Calculated properties

Q: What does r²SCAN+D3(BJ) give for a neutral S vacancy (next to 2 Hf and 1 Zr) in HfZrS₂Te₂ (space group Pm, no. 6) (24-atom simulation cell)?
A: The density of states N(E) averaged over approximately E_F ± 0.4 eV is 0.419 states/eV per atom.

Task: estimate the MS2 result for substitutional Sc on the Zr site in ZrTa₂C₃ (space group C2/m, no. 12) (Sc doping level: 25%).
Answer: density of states N(E) averaged over approximately E_F ± 0.4 eV 0.261 states/eV per atom

Task: estimate the r²SCAN+rVV10 result for Nb₆AlSn (space group Pm-3, no. 200).
Answer: density of states N(E) averaged over approximately E_F ± 0.4 eV 1.160 states/eV per atom

Q: What does GGA-PBE give for BiNbTe₄ (space group Pmn2₁, no. 31)?
A: The density of states N(E) averaged over approximately E_F ± 0.4 eV is 0.452 states/eV per atom.

Task: estimate the GGA-PBEsol result for Hf₂TaNbTi₄O₁₆ (space group Imm2, no. 44) (remark: doubtful).
Answer: density of states N(E) averaged over approximately E_F ± 0.4 eV 0.322 states/eV per atom and electron spin polarization in an energy window around E_F 46.85 %

Task: estimate the optB88-vdW result for WO2 (space group P21/c).
Answer: density of states N(E) averaged over approximately E_F ± 0.4 eV 0.227 states/eV per atom

Task: estimate the TPSS result for a neutral O vacancy (next to 2 Ir and 1 W) in WIrO₄ (space group Cmmm, no. 65) (24-atom simulation cell).
Answer: density of states N(E) averaged over approximately E_F ± 0.4 eV 0.328 states/eV per atom

Task: estimate the LAK result for a neutral Ta self-interstitial in Hf₃TaTi₄Si₈ (space group Pm, no. 6) (32-atom simulation cell).
Answer: density of states N(E) averaged over approximately E_F ± 0.4 eV 0.378 states/eV per atom

Q: What does GGA-PBEsol give for a neutral N vacancy in TiTaCN (space group R3m, no. 160) (28-atom simulation cell)?
A: The density of states N(E) averaged over approximately E_F ± 0.4 eV is 0.358 states/eV per atom.

Q: What does GGA-PBE give for Hf substituting for Zr in Zr3Ti2Si3 (space group P63/mcm) (1 in 12)?
A: The density of states N(E) averaged over approximately E_F ± 0.4 eV is 0.602 states/eV per atom.

Q: What does DFT-LDA give for neutral Hf on the Zr site in Hf₃ZrN₄ (space group Cm, no. 8) (40-atom simulation cell)?
A: The density of states N(E) averaged over approximately E_F ± 0.4 eV is 0.248 states/eV per atom.

Task: estimate the GGA-PBE result for substitutional Zr on the Hf site (site 1 of 3) in Hf₅TiN₆ (space group P4/mmm, no. 123) (Zr doping level: 20%).
Answer: density of states N(E) averaged over approximately E_F ± 0.4 eV 0.337 states/eV per atom

Task: estimate the rVV10 result for C54 TiGe2 (space group Fddd).
Answer: density of states N(E) averaged over approximately E_F ± 0.4 eV 0.391 states/eV per atom

Q: What does GGA-PBE give for a neutral N interstitial in L12 PdAu3 (space group Pm-3m) (32-atom cell)?
A: The density of states N(E) averaged over approximately E_F ± 0.4 eV is 0.352 states/eV per atom.

Q: What does DFT-LDA give for ZrMoS₄ (space group P-6m2, no. 187)?
A: The density of states N(E) averaged over approximately E_F ± 0.4 eV is 0.190 states/eV per atom.

Task: estimate the SCAN result for neutral S on the Mo site (site 1 of 2) in NbMo₂S₃Se₃ (space group P3m1, no. 156) (36-atom simulation cell) (remark: doubtful).
Answer: density of states N(E) averaged over approximately E_F ± 0.4 eV 0.372 states/eV per atom

Task: estimate the MS2 result for C14 ZrAl₂.
Answer: density of states N(E) averaged over approximately E_F ± 0.4 eV 0.347 states/eV per atom

Q: What does DFT-LDA give for substitutional W on the Ti site (site 3 of 3) in HfTi₅N₆ (space group P2/m, no. 10) (W doping level: 20%)?
A: The density of states N(E) averaged over approximately E_F ± 0.4 eV is 0.379 states/eV per atom.

Q: What does vdW-DF2 give for CaCl2-type VO₂?
A: The density of states N(E) averaged over approximately E_F ± 0.4 eV is 0.531 states/eV per atom, the electron spin polarization in an energy window around E_F is 92.28 % and the highest spin moment of any atom is 1.035 μB.

Q: What does LAK give for neutral Ar at an interstitial site in Mg₂Sc (space group P6₃/mmc, no. 194) (24-atom simulation cell)?
A: The density of states N(E) averaged over approximately E_F ± 0.4 eV is 0.808 states/eV per atom.

Task: estimate the GGA-PBEsol result for a two-dimensional crystal of TaS₂ (remark: doubtful).
Answer: density of states N(E) averaged over approximately E_F ± 0.4 eV 0.604 states/eV per atom

Task: estimate the DFT-LDA result for P substituting for N (next to 2 Nb and 4 Ta) in TaNbN2 (space group Pmm2) (1 in 16).
Answer: density of states N(E) averaged over approximately E_F ± 0.4 eV 0.111 states/eV per atom

Task: estimate the PBE+D3(BJ) result for substitutional P on the S site (site 3 of 4) in Cu₅ZnS₄Te₂ (space group P3m1, no. 156) (P doping level: 8.33%).
Answer: density of states N(E) averaged over approximately E_F ± 0.4 eV 0.415 states/eV per atom

Q: What does rev-vdW-DF2 give for Hf2Se3Te (space group P3m1)?
A: The density of states N(E) averaged over approximately E_F ± 0.4 eV is 0.349 states/eV per atom.

Q: What does r²SCAN give for TaNbSe8 (space group P422)?
A: The density of states N(E) averaged over approximately E_F ± 0.4 eV is 0.249 states/eV per atom.

Task: estimate the PBE+D3(BJ) result for a neutral Te vacancy (site 2 of 3) in MoVSTe3 (space group P3m1) (24-atom cell) (remark: doubtful: the average over energy may be far from the value at the Fermi level itself, and can even change the other way).
Answer: density of states N(E) averaged over approximately E_F ± 0.4 eV 0.463 states/eV per atom

Q: What does DFT-LDA give for RuCuAl₄ (space group I422, no. 97)?
A: The density of states N(E) averaged over approximately E_F ± 0.4 eV is 0.493 states/eV per atom.

Q: What does r²SCAN give for MgPb₂ (space group P-6m2, no. 187) (remark: doubtful)?
A: The density of states N(E) averaged over approximately E_F ± 0.4 eV is 0.378 states/eV per atom.

Task: estimate the r²SCAN result for substitutional Ba on the Cs site in CsOs₂O₆ (space group I4₁/amd, no. 141) (1 out of 4).
Answer: density of states N(E) averaged over approximately E_F ± 0.4 eV 0.549 states/eV per atom

Q: What does r²SCAN+SOC give for Au₅CuSn₆ (space group P-3m1, no. 164)?
A: The density of states N(E) averaged over approximately E_F ± 0.4 eV is 0.320 states/eV per atom.

Q: What does GGA-PBEsol give for substitutional Ga on the Sn site in SnSi₃C₂Ge₂ (space group P3m1, no. 156) (1 out of 4)?
A: The density of states N(E) averaged over approximately E_F ± 0.4 eV is 0.128 states/eV per atom.

Task: estimate the PBE+D3 result for CsCl-type MgAu.
Answer: density of states N(E) averaged over approximately E_F ± 0.4 eV 0.280 states/eV per atom